Relaxed structures from a DFT study of the reaction O-H* + Hf(NMe2)4 → O-Hf(NMe2)3* + HNMe2 (first ligand exchange) on hydroxylated rutile SnO2(110), with 4.7 terminal OH and 4.7 bridging OH per nm²

They can include metastable forms and reference structures, such as a clean host or a free molecule. Learned potentials proposed many of the starting structures, and made any amorphous part.

A slab (C6H41HfN3O108Sn48), relaxed in r2SCAN+rVV10 with the first 90 atoms held:
207
Lattice="11.7086 0 0 4.0184 10.9974 0 0 0 35" pbc="T T F"
H 0.828 0.143 6.003
H 3.453 1.976 6.006
H 6.062 3.806 6
H 8.692 5.643 6.003
H 11.317 7.475 6.007
H 13.927 9.304 6.001
O 2.922 1.295 6.444
O 5.537 3.125 6.444
O 8.164 4.962 6.444
O 10.786 6.794 6.445
O 13.402 8.622 6.445
O 4.319 10.459 6.444
H 6.565 1.755 6.693
H 9.187 3.588 6.692
H 11.807 5.422 6.694
H 2.718 7.256 6.695
H 5.341 9.089 6.694
H 7.963 10.921 6.693
O 7.095 1.01 7.107
O 9.716 2.843 7.107
O 12.337 4.676 7.109
O 3.249 6.51 7.108
O 5.871 8.343 7.108
O 8.492 10.176 7.108
O 9.669 0.12 8.24
O 12.29 1.953 8.241
O 3.202 3.786 8.242
O 5.824 5.619 8.24
O 8.445 7.452 8.241
O 11.066 9.284 8.242
Sn 2.659 1.777 8.392
Sn 5.279 3.61 8.392
Sn 7.901 5.443 8.391
Sn 10.522 7.275 8.392
Sn 13.143 9.109 8.392
Sn 4.056 10.942 8.392
Sn 8.5 1.793 8.464
Sn 11.122 3.626 8.466
Sn 2.034 5.459 8.466
Sn 4.655 7.292 8.465
Sn 7.277 9.125 8.466
Sn 9.898 10.958 8.466
O 4.719 1.633 8.638
O 7.339 3.466 8.635
O 9.961 5.299 8.638
O 12.582 7.132 8.639
O 3.494 8.965 8.635
O 6.116 10.798 8.637
O 7.262 0.776 9.745
O 9.883 2.609 9.745
O 12.504 4.442 9.746
O 3.417 6.274 9.745
O 6.038 8.107 9.745
O 8.659 9.94 9.746
O 11.658 0.071 10.449
O 2.571 1.904 10.45
O 5.192 3.738 10.449
O 7.813 5.571 10.449
O 10.434 7.403 10.45
O 13.055 9.236 10.45
Sn 1.314 0.911 11.747
O 5.114 1.058 11.712
Sn 3.936 2.744 11.747
O 7.735 2.891 11.712
Sn 6.556 4.577 11.747
O 10.356 4.724 11.713
Sn 9.178 6.41 11.747
O 12.977 6.557 11.713
Sn 11.799 8.243 11.747
O 3.89 8.39 11.713
Sn 14.42 10.076 11.748
O 6.511 10.223 11.714
Sn 7.173 0.905 11.802
Sn 9.794 2.737 11.802
Sn 12.415 4.57 11.802
Sn 3.328 6.403 11.802
Sn 5.949 8.236 11.802
Sn 8.57 10.069 11.802
O 9.226 0.759 11.857
O 11.847 2.592 11.857
O 2.76 4.425 11.857
O 5.381 6.258 11.858
O 8.002 8.091 11.858
O 10.623 9.924 11.857
O 2.657 1.782 13.054
O 5.278 3.615 13.054
O 7.899 5.448 13.054
O 10.52 7.281 13.055
O 13.141 9.114 13.055
O 4.054 10.947 13.054
O 5.899 8.304 13.845
O 8.527 10.142 13.847
O 7.122 0.978 13.85
O 9.742 2.812 13.851
O 12.366 4.645 13.854
O 3.273 6.467 13.852
O 9.644 0.167 15.047
O 12.26 1.997 15.045
O 5.796 5.663 15.049
O 8.417 7.496 15.046
Sn 11.696 0.019 15.104
Sn 2.602 1.85 15.108
Sn 5.227 3.684 15.097
O 3.172 3.829 15.064
Sn 7.85 5.517 15.098
Sn 4.616 7.34 15.143
Sn 10.472 7.351 15.094
Sn 7.245 9.179 15.136
Sn 13.097 9.187 15.102
O 11.042 9.331 15.059
Sn 5.847 0.015 15.156
O 4.662 1.698 15.201
Sn 8.468 1.847 15.154
O 7.287 3.532 15.197
Sn 11.087 3.678 15.154
O 9.908 5.364 15.199
Sn 13.707 5.512 15.167
O 12.531 7.199 15.2
O 3.447 9.029 15.19
O 6.065 10.859 15.19
O 5.985 8.185 16.437
O 8.601 10.013 16.45
O 7.212 0.857 16.453
O 9.832 2.686 16.461
O 12.448 4.512 16.462
O 3.367 6.362 16.466
O 11.616 0.135 17.166
O 2.494 1.956 17.175
O 5.137 3.817 17.155
O 7.759 5.647 17.161
O 10.38 7.473 17.152
O 13.037 9.311 17.161
O 5.059 1.121 18.253
O 7.681 2.961 18.278
O 10.305 4.786 18.291
O 12.925 6.615 18.265
O 3.862 8.451 18.332
O 6.468 10.277 18.311
Sn 3.893 2.789 18.419
Sn 6.517 4.628 18.436
Sn 9.147 6.458 18.433
Sn 11.771 8.294 18.41
Sn 1.257 0.938 18.49
Sn 7.118 0.981 18.504
Sn 9.741 2.809 18.517
Sn 12.368 4.639 18.515
Sn 3.278 6.476 18.528
Sn 5.905 8.311 18.465
Sn 8.531 10.14 18.5
Sn 14.4 10.139 18.47
O 10.605 9.967 18.638
O 9.187 0.808 18.677
O 11.814 2.636 18.701
O 2.734 4.466 18.665
O 5.362 6.308 18.687
O 7.978 8.13 18.668
O 2.693 1.756 19.801
O 5.295 3.579 19.792
O 7.92 5.425 19.808
O 10.548 7.256 19.791
O 13.146 9.063 19.78
O 4.095 10.853 19.815
H 5.827 2.827 20.195
H 8.453 4.678 20.214
H 11.08 6.517 20.207
H 13.667 8.323 20.212
H 3.202 1.028 20.25
O 6.818 1.455 20.456
O 9.453 3.282 20.474
O 12.125 5.132 20.471
O 2.969 6.934 20.479
O 5.804 8.634 20.511
O 8.364 10.634 20.461
H 6.231 0.788 20.845
H 8.849 2.635 20.868
H 11.598 4.455 20.918
H 2.375 6.274 20.868
H 6.084 7.846 20.993
H 7.95 9.919 20.957
H 10.011 0.957 21.624
H 12.604 10.914 21.576
H 11.835 2.012 21.716
Hf 4.568 9.964 21.73
H 1.732 2.666 22.029
H 5.17 6.683 22.072
C 9.475 0.175 22.166
N 1.524 0.604 22.433
C 0.982 1.952 22.392
H 12.715 8.672 22.408
N 14.338 10.016 22.376
H 3.528 1.191 22.761
C 13.597 8.948 23.007
H 9.129 0.603 23.119
C 5.34 7.09 23.073
H 14.223 8.064 23.127
N 5.085 8.511 23.128
C 2.75 0.555 23.205
H 7.155 10.532 23.258
H 12.361 2.281 23.389
H 6.36 6.83 23.398
H 4.653 6.542 23.736
H 13.225 9.25 23.998
H 2.588 0.904 24.236
C 5.007 8.958 24.507
H 4.774 10.024 24.56
H 5.953 8.793 25.044
H 4.221 8.419 25.058

A slab (C6H41HfN3O108Sn48), relaxed in r2SCAN+rVV10 with the first 90 atoms held:
207
Lattice="11.7086 0 0 4.0184 10.9974 0 0 0 35" pbc="T T F"
H 0.828 0.143 6.003
H 3.453 1.976 6.006
H 6.062 3.806 6
H 8.692 5.643 6.003
H 11.317 7.475 6.007
H 13.927 9.304 6.001
O 2.922 1.295 6.444
O 5.537 3.125 6.444
O 8.164 4.962 6.444
O 10.786 6.794 6.445
O 13.402 8.622 6.445
O 4.319 10.459 6.444
H 6.565 1.755 6.693
H 9.187 3.588 6.692
H 11.807 5.422 6.694
H 2.718 7.256 6.695
H 5.341 9.089 6.694
H 7.963 10.921 6.693
O 7.095 1.01 7.107
O 9.716 2.843 7.107
O 12.337 4.676 7.109
O 3.249 6.51 7.108
O 5.871 8.343 7.108
O 8.492 10.176 7.108
O 9.669 0.12 8.24
O 12.29 1.953 8.241
O 3.202 3.786 8.242
O 5.824 5.618 8.24
O 8.445 7.452 8.241
O 11.066 9.284 8.242
Sn 2.659 1.777 8.392
Sn 5.279 3.61 8.392
Sn 7.901 5.443 8.391
Sn 10.522 7.275 8.392
Sn 13.143 9.109 8.392
Sn 4.056 10.942 8.392
Sn 8.5 1.793 8.464
Sn 11.122 3.626 8.466
Sn 2.034 5.459 8.466
Sn 4.655 7.292 8.465
Sn 7.277 9.125 8.466
Sn 9.898 10.958 8.466
O 4.719 1.633 8.638
O 7.339 3.466 8.635
O 9.961 5.299 8.638
O 12.582 7.132 8.638
O 3.494 8.965 8.635
O 6.116 10.798 8.637
O 7.262 0.776 9.745
O 9.883 2.609 9.745
O 12.504 4.442 9.746
O 3.417 6.274 9.746
O 6.038 8.107 9.745
O 8.659 9.94 9.746
O 11.658 0.071 10.449
O 2.571 1.904 10.45
O 5.192 3.738 10.449
O 7.813 5.57 10.449
O 10.434 7.403 10.45
O 13.056 9.236 10.45
Sn 1.314 0.911 11.747
O 5.114 1.058 11.712
Sn 3.936 2.744 11.747
O 7.735 2.891 11.712
Sn 6.556 4.577 11.747
O 10.356 4.724 11.713
Sn 9.178 6.41 11.747
O 12.977 6.557 11.713
Sn 11.799 8.243 11.747
O 3.89 8.39 11.713
Sn 14.42 10.076 11.748
O 6.511 10.223 11.714
Sn 7.173 0.904 11.802
Sn 9.794 2.737 11.802
Sn 12.415 4.57 11.802
Sn 3.328 6.403 11.802
Sn 5.949 8.236 11.802
Sn 8.57 10.069 11.802
O 9.226 0.759 11.857
O 11.847 2.592 11.857
O 2.76 4.425 11.858
O 5.381 6.258 11.858
O 8.002 8.091 11.858
O 10.623 9.924 11.857
O 2.657 1.782 13.054
O 5.278 3.615 13.054
O 7.899 5.448 13.054
O 10.52 7.28 13.054
O 13.141 9.114 13.054
O 4.054 10.947 13.054
O 7.13 0.978 13.849
O 5.896 8.301 13.848
O 8.522 10.138 13.845
O 9.742 2.809 13.852
O 12.364 4.644 13.85
O 3.277 6.476 13.851
O 12.265 2 15.047
O 3.174 3.83 15.046
O 8.418 7.498 15.049
O 11.04 9.33 15.047
Sn 5.85 0.015 15.139
Sn 11.699 0.023 15.105
O 9.643 0.166 15.061
Sn 2.608 1.852 15.102
Sn 5.224 3.681 15.106
Sn 7.849 5.518 15.095
O 5.793 5.66 15.06
Sn 10.472 7.351 15.098
Sn 7.239 9.176 15.142
Sn 13.094 9.183 15.097
O 4.668 1.694 15.191
Sn 8.466 1.847 15.162
O 7.284 3.531 15.201
Sn 11.088 3.679 15.154
O 9.908 5.365 15.196
Sn 13.708 5.511 15.154
O 12.53 7.197 15.196
Sn 4.618 7.343 15.158
O 3.444 9.033 15.2
O 6.067 10.861 15.185
O 8.609 10.024 16.438
O 7.196 0.853 16.462
O 9.831 2.689 16.456
O 12.452 4.519 16.458
O 3.36 6.351 16.458
O 5.989 8.185 16.453
O 11.635 0.152 17.166
O 2.534 1.967 17.159
O 5.125 3.782 17.171
O 7.763 5.645 17.152
O 10.384 7.483 17.159
O 13.001 9.308 17.156
O 7.681 2.948 18.273
O 10.303 4.789 18.27
O 12.923 6.622 18.289
O 3.844 8.451 18.274
O 6.469 10.279 18.279
O 5.067 1.107 18.365
Sn 6.521 4.623 18.415
Sn 9.145 6.458 18.431
Sn 11.766 8.294 18.44
Sn 14.396 10.127 18.416
Sn 1.305 0.974 18.472
Sn 7.133 0.971 18.52
Sn 3.878 2.783 18.481
Sn 9.745 2.809 18.509
Sn 12.363 4.642 18.513
Sn 3.277 6.477 18.512
Sn 5.901 8.303 18.507
Sn 8.516 10.14 18.468
O 9.209 0.799 18.648
O 11.814 2.638 18.672
O 2.728 4.48 18.684
O 5.353 6.295 18.656
O 7.984 8.134 18.66
O 10.589 9.963 18.686
O 2.698 1.727 19.807
O 5.319 3.604 19.792
O 7.922 5.412 19.788
O 10.544 7.248 19.804
O 13.172 9.09 19.794
O 4.071 10.901 19.789
H 8.454 4.665 20.196
H 11.075 6.499 20.21
H 13.705 8.345 20.205
H 4.599 10.186 20.238
H 5.81 2.891 20.271
O 6.968 1.452 20.489
O 9.468 3.288 20.462
O 12.069 5.1 20.471
O 3.027 6.981 20.465
O 5.678 8.742 20.473
O 8.226 10.349 20.504
H 7.901 9.496 20.834
H 8.884 2.625 20.861
H 11.458 4.454 20.857
H 2.502 6.304 20.914
H 5.114 8.072 20.886
H 6.713 0.693 21.027
H 2.481 3.843 21.517
Hf 3.282 0.905 21.73
H 12.455 2.583 21.677
H 4.015 4.699 21.704
H 11.167 1.393 21.832
C 3.35 3.956 22.168
H 9.686 9.558 22.198
C 12.09 1.761 22.296
N 1.374 0.708 22.396
N 4.042 2.696 22.358
H 5.945 3.59 22.556
H 3.986 10.148 22.621
C 5.273 2.901 23.092
H 3.003 4.371 23.126
C 4.877 10.561 23.117
H 5.799 1.958 23.243
H 5.627 9.772 23.179
C 9.349 9.808 23.204
N 8.292 10.792 23.179
H 11.834 2.169 23.286
H 9.029 8.876 23.696
H 10.219 10.174 23.774
H 5.081 3.349 24.079
H 4.58 10.835 24.141
C 3.893 0.146 24.537
H 3.113 0.912 24.542
H 4.75 0.539 25.104
H 7.529 10.271 25.088

A slab (C6H41HfN3O108Sn48), relaxed in r2SCAN+rVV10 with the first 90 atoms held:
207
Lattice="11.7086 0 0 4.0184 10.9974 0 0 0 35" pbc="T T F"
H 0.828 0.143 6.004
H 3.453 1.976 6.006
H 6.062 3.806 6
H 8.692 5.643 6.003
H 11.317 7.475 6.007
H 13.927 9.304 6.001
O 2.922 1.295 6.444
O 5.537 3.125 6.444
O 8.164 4.962 6.444
O 10.786 6.794 6.445
O 13.402 8.622 6.445
O 4.319 10.459 6.444
H 6.565 1.755 6.693
H 9.187 3.588 6.692
H 11.807 5.422 6.694
H 2.718 7.256 6.695
H 5.341 9.089 6.694
H 7.963 10.921 6.693
O 7.095 1.01 7.107
O 9.716 2.843 7.107
O 12.337 4.677 7.109
O 3.249 6.51 7.108
O 5.871 8.343 7.108
O 8.492 10.176 7.108
O 9.669 0.12 8.24
O 12.29 1.953 8.241
O 3.202 3.786 8.242
O 5.824 5.619 8.24
O 8.445 7.452 8.241
O 11.066 9.284 8.242
Sn 2.659 1.777 8.392
Sn 5.279 3.61 8.392
Sn 7.901 5.443 8.391
Sn 10.522 7.275 8.392
Sn 13.143 9.109 8.392
Sn 4.056 10.942 8.392
Sn 8.5 1.793 8.465
Sn 11.122 3.626 8.466
Sn 2.034 5.459 8.466
Sn 4.655 7.292 8.465
Sn 7.277 9.125 8.466
Sn 9.898 10.958 8.466
O 4.719 1.633 8.638
O 7.339 3.466 8.635
O 9.961 5.299 8.638
O 12.582 7.132 8.639
O 3.494 8.965 8.635
O 6.116 10.798 8.637
O 7.262 0.776 9.745
O 9.883 2.609 9.745
O 12.504 4.442 9.746
O 3.417 6.274 9.746
O 6.038 8.107 9.745
O 8.659 9.94 9.746
O 11.658 0.071 10.449
O 2.571 1.904 10.45
O 5.192 3.738 10.449
O 7.813 5.571 10.449
O 10.434 7.403 10.45
O 13.056 9.237 10.45
Sn 1.314 0.911 11.747
O 5.114 1.058 11.712
Sn 3.936 2.744 11.747
O 7.735 2.891 11.712
Sn 6.557 4.577 11.747
O 10.356 4.724 11.713
Sn 9.178 6.41 11.747
O 12.977 6.557 11.713
Sn 11.799 8.243 11.747
O 3.89 8.39 11.713
Sn 14.42 10.076 11.748
O 6.511 10.223 11.714
Sn 7.173 0.905 11.802
Sn 9.794 2.737 11.802
Sn 12.415 4.57 11.802
Sn 3.328 6.403 11.802
Sn 5.949 8.236 11.802
Sn 8.57 10.069 11.803
O 9.226 0.759 11.857
O 11.847 2.592 11.857
O 2.76 4.425 11.858
O 5.381 6.258 11.858
O 8.002 8.091 11.858
O 10.623 9.924 11.857
O 2.657 1.782 13.054
O 5.278 3.615 13.054
O 7.899 5.448 13.054
O 10.52 7.281 13.055
O 13.141 9.114 13.055
O 4.054 10.947 13.054
O 3.275 6.468 13.848
O 5.901 8.305 13.845
O 8.528 10.143 13.85
O 7.121 0.976 13.852
O 9.743 2.811 13.85
O 12.365 4.643 13.851
O 9.644 0.167 15.048
O 12.261 1.997 15.046
O 5.797 5.665 15.05
O 8.419 7.497 15.048
Sn 11.696 0.019 15.102
Sn 2.603 1.848 15.105
Sn 5.228 3.684 15.095
O 3.173 3.827 15.061
Sn 7.851 5.518 15.098
Sn 4.618 7.343 15.142
Sn 10.473 7.35 15.097
Sn 7.248 9.179 15.139
Sn 13.096 9.187 15.105
O 11.04 9.33 15.063
Sn 5.845 0.014 15.163
O 4.663 1.698 15.202
Sn 8.467 1.847 15.154
O 7.287 3.533 15.196
Sn 11.087 3.678 15.154
O 9.909 5.364 15.197
Sn 13.706 5.51 15.158
O 12.531 7.199 15.202
O 3.446 9.028 15.186
O 6.066 10.859 15.191
O 5.988 8.191 16.438
O 7.21 0.856 16.457
O 9.831 2.686 16.459
O 12.447 4.518 16.458
O 3.368 6.352 16.453
O 8.593 10.018 16.462
O 11.622 0.134 17.16
O 2.505 1.948 17.172
O 5.143 3.811 17.152
O 7.764 5.65 17.16
O 10.381 7.475 17.157
O 13.033 9.316 17.166
O 5.06 1.115 18.275
O 7.682 2.955 18.271
O 10.303 4.788 18.29
O 12.932 6.618 18.275
O 3.849 8.446 18.28
Sn 3.9 2.789 18.415
Sn 6.525 4.625 18.431
Sn 9.145 6.461 18.441
Sn 11.775 8.294 18.417
O 6.465 10.271 18.368
Sn 1.257 0.949 18.481
Sn 7.124 0.976 18.509
Sn 9.742 2.808 18.514
Sn 12.365 4.644 18.513
Sn 3.281 6.47 18.507
Sn 5.896 8.306 18.467
Sn 8.531 10.135 18.521
Sn 14.412 10.138 18.473
O 10.607 9.963 18.649
O 9.193 0.804 18.673
O 11.816 2.646 18.685
O 2.733 4.462 18.657
O 5.363 6.3 18.66
O 7.968 8.129 18.688
O 2.698 1.771 19.793
O 5.301 3.579 19.789
O 7.923 5.415 19.805
O 10.551 7.257 19.795
O 13.16 9.068 19.791
O 4.096 10.892 19.807
H 5.833 2.832 20.197
H 8.454 4.666 20.211
H 11.084 6.513 20.206
H 13.688 8.353 20.238
H 3.189 1.059 20.272
O 6.849 1.453 20.463
O 9.448 3.266 20.472
O 12.115 5.147 20.466
O 3.06 6.908 20.474
O 5.602 8.513 20.504
O 8.367 10.614 20.489
H 5.272 7.66 20.831
H 6.264 0.79 20.861
H 8.837 2.62 20.857
H 11.589 4.47 20.914
H 2.497 6.238 20.888
H 8.121 9.853 21.029
H 11.561 2.006 21.53
H 9.831 0.741 21.678
H 1.387 2.863 21.702
Hf 4.681 10.067 21.728
H 12.565 10.547 21.845
C 12.436 2.12 22.173
H 7.084 7.747 22.189
C 13.49 10.918 22.303
N 1.422 0.861 22.36
N 14.485 9.867 22.398
H 3.324 1.759 22.544
H 13.081 8.307 22.627
C 2.657 1.068 23.085
H 12.097 2.537 23.133
C 13.974 8.72 23.12
H 3.186 0.126 23.232
H 3.017 7.931 23.176
C 6.748 7.989 23.197
N 5.681 8.962 23.179
H 9.221 0.33 23.293
H 6.441 7.052 23.686
H 7.616 8.363 23.765
H 2.471 1.516 24.073
H 13.682 8.992 24.145
C 5.302 9.306 24.539
H 4.512 10.062 24.549
H 4.934 8.427 25.09
H 6.157 9.708 25.103

A slab (C6H41HfN3O108Sn48), relaxed in r2SCAN+rVV10 with the first 90 atoms held:
207
Lattice="11.7086 0 0 4.0184 10.9974 0 0 0 35" pbc="T T F"
H 0.828 0.143 6.003
H 3.453 1.976 6.006
H 6.062 3.806 6
H 8.692 5.643 6.003
H 11.317 7.475 6.007
H 13.927 9.304 6.001
O 2.922 1.295 6.444
O 5.537 3.125 6.444
O 8.164 4.962 6.444
O 10.786 6.794 6.445
O 13.402 8.622 6.445
O 4.319 10.459 6.444
H 6.565 1.755 6.693
H 9.187 3.588 6.692
H 11.807 5.422 6.694
H 2.718 7.256 6.695
H 5.341 9.089 6.694
H 7.963 10.921 6.693
O 7.095 1.01 7.107
O 9.716 2.843 7.107
O 12.337 4.676 7.109
O 3.249 6.51 7.108
O 5.871 8.343 7.108
O 8.492 10.176 7.108
O 9.669 0.12 8.24
O 12.29 1.953 8.241
O 3.202 3.786 8.242
O 5.824 5.618 8.24
O 8.445 7.452 8.241
O 11.066 9.284 8.242
Sn 2.659 1.777 8.392
Sn 5.279 3.61 8.392
Sn 7.901 5.443 8.391
Sn 10.522 7.275 8.392
Sn 13.143 9.109 8.392
Sn 4.056 10.942 8.392
Sn 8.5 1.793 8.464
Sn 11.122 3.626 8.466
Sn 2.034 5.459 8.466
Sn 4.655 7.292 8.465
Sn 7.277 9.125 8.466
Sn 9.898 10.958 8.466
O 4.719 1.633 8.638
O 7.339 3.466 8.635
O 9.961 5.299 8.638
O 12.582 7.132 8.638
O 3.494 8.965 8.635
O 6.116 10.798 8.637
O 7.262 0.776 9.745
O 9.883 2.609 9.745
O 12.504 4.442 9.746
O 3.417 6.274 9.746
O 6.038 8.107 9.745
O 8.659 9.94 9.746
O 11.658 0.071 10.449
O 2.571 1.904 10.45
O 5.192 3.738 10.449
O 7.813 5.57 10.449
O 10.434 7.403 10.45
O 13.056 9.236 10.45
Sn 1.314 0.911 11.747
O 5.114 1.058 11.712
Sn 3.936 2.744 11.747
O 7.735 2.891 11.712
Sn 6.556 4.577 11.747
O 10.356 4.724 11.713
Sn 9.178 6.41 11.747
O 12.977 6.557 11.713
Sn 11.799 8.243 11.747
O 3.89 8.39 11.713
Sn 14.42 10.076 11.748
O 6.511 10.223 11.714
Sn 7.173 0.904 11.802
Sn 9.794 2.737 11.802
Sn 12.415 4.57 11.802
Sn 3.328 6.403 11.802
Sn 5.949 8.236 11.802
Sn 8.57 10.069 11.802
O 9.226 0.759 11.857
O 11.847 2.592 11.857
O 2.76 4.425 11.858
O 5.381 6.258 11.858
O 8.002 8.091 11.858
O 10.623 9.924 11.857
O 2.657 1.782 13.054
O 5.278 3.615 13.054
O 7.899 5.448 13.054
O 10.52 7.28 13.054
O 13.141 9.114 13.054
O 4.054 10.947 13.054
O 9.743 2.81 13.848
O 12.361 4.64 13.846
O 3.279 6.472 13.843
O 5.903 8.308 13.847
O 7.12 0.973 13.85
O 8.526 10.14 13.853
O 9.646 0.166 15.047
O 12.262 1.996 15.046
O 5.799 5.666 15.046
O 8.42 7.496 15.045
Sn 11.697 0.017 15.103
Sn 2.605 1.847 15.101
Sn 5.227 3.685 15.094
O 3.171 3.826 15.051
Sn 7.852 5.518 15.099
Sn 13.704 5.509 15.14
Sn 4.625 7.347 15.144
Sn 10.472 7.351 15.101
Sn 13.095 9.188 15.108
O 11.04 9.33 15.062
Sn 5.842 0.013 15.167
O 4.664 1.698 15.189
Sn 8.466 1.845 15.151
O 7.288 3.532 15.192
Sn 11.086 3.676 15.154
O 9.911 5.364 15.192
O 12.531 7.2 15.196
O 3.445 9.028 15.185
Sn 7.246 9.176 15.15
O 6.065 10.858 15.194
O 12.448 4.523 16.449
O 3.363 6.349 16.43
O 7.22 0.845 16.451
O 9.833 2.682 16.454
O 5.986 8.194 16.453
O 8.592 10.013 16.468
O 5.138 3.813 17.145
O 11.625 0.133 17.165
O 2.511 1.945 17.163
O 7.769 5.654 17.157
O 10.379 7.481 17.162
O 13.031 9.321 17.174
O 5.068 1.123 18.214
O 7.686 2.954 18.252
O 10.302 4.791 18.279
O 12.929 6.626 18.264
O 3.838 8.446 18.262
Sn 3.902 2.788 18.416
Sn 6.527 4.621 18.422
Sn 9.144 6.466 18.448
Sn 11.776 8.302 18.428
O 6.454 10.257 18.397
Sn 1.269 0.954 18.466
Sn 7.122 0.979 18.504
Sn 9.743 2.809 18.508
Sn 12.361 4.65 18.503
Sn 3.277 6.46 18.465
Sn 5.89 8.289 18.504
Sn 8.528 10.142 18.531
Sn 14.418 10.141 18.478
O 2.727 4.459 18.638
O 5.351 6.284 18.611
O 9.197 0.804 18.676
O 11.821 2.649 18.66
O 7.964 8.135 18.71
O 10.604 9.965 18.657
O 2.709 1.747 19.801
O 5.305 3.575 19.78
O 7.919 5.41 19.796
O 10.561 7.255 19.797
O 13.184 9.073 19.814
O 4.105 10.925 19.829
H 3.314 1.019 20.17
H 5.838 2.826 20.189
H 8.447 4.657 20.203
H 11.096 6.509 20.204
H 13.704 8.333 20.229
O 3.073 6.886 20.434
O 8.382 10.768 20.441
O 6.83 1.45 20.452
O 9.447 3.296 20.453
O 12.122 5.149 20.457
O 5.452 8.417 20.516
H 4.768 7.731 20.671
H 6.209 0.801 20.823
H 8.92 2.609 20.887
H 11.585 4.481 20.905
H 2.568 6.186 20.871
H 12.106 2.339 21.085
H 7.771 10.287 21.055
Hf 4.783 10.177 21.713
C 12.096 2.32 22.173
H 6.998 7.938 22.195
H 1.284 2.854 22.53
H 11.219 2.893 22.512
N 6.707 10.006 22.525
H 13.586 10.346 22.485
H 8.467 8.826 22.614
N 12.05 0.963 22.66
H 13.124 8.646 22.655
N 3.493 9.02 22.742
C 7.388 8.744 22.814
C 13.83 9.414 23.001
H 4.389 0.111 23.129
H 2.883 1.042 23.056
H 3.169 6.971 23.13
H 4.861 7.483 23.19
C 3.307 0.071 23.314
C 3.839 7.791 23.423
H 7.279 8.465 23.871
C 11.89 0.957 24.103
H 13.655 9.564 24.077
H 10.937 1.422 24.396
H 7.186 10.906 24.392
H 3.763 7.905 24.514
H 4.216 10.936 24.498
H 0.982 1.525 24.6
